First-principles data

| crystal | case | method | remark | result |
|---|---|---|---|---|
| bare Si(001)-2×1 surface | neutral S atom on Si's site, in-plane supercell area 2.36 nm² | RPBE//r²SCAN+rVV10 | r2SCAN+rVV10 missed its lab check; includes a rearrangement of the surface; its electronic state is in doubt; the reference's carrier lies at the surface, so it depends on that one's depth | layer-9-to-layer-3 segregation energy, inter-row position, negative values favour segregation -0.24 eV |
| clean phosphorus-terminated silicon (001) surface, 2×1 | neutral Te atom on Si's site, in-plane supercell area 2.36 nm² | HSE06-D3(BJ)//r²SCAN+rVV10 | r2SCAN+rVV10 missed its lab check; its electronic state is in doubt | layer-9-to-layer-3 segregation energy, inter-row position, negative values favour segregation -0.32 eV; segregation energy from the ninth to the fourth atomic layer (under a dimer row), negative if favourable -0.05 eV |
| bare Ge(001)-(2×1) surface, biaxial strain −3.0% | neutral S atom on Ge's site, in-plane supercell area 1.20 nm² | r²SCAN+rVV10 | this method missed its lab check; includes a rearrangement of the surface; the dopant has lost some of that site's bonds | layer-9-to-layer-3 segregation energy, inter-row position, negative values favour segregation -0.65 eV; segregation energy from the ninth to the fourth atomic layer (under a dimer row), negative if favourable -1.11 eV |